Computed values

crystal  space group  functional  remark  highest Γ-point phonon frequency [1/cm]
Cu2NF  P-4m2  DFT-PBE  without LO-TO splitting  642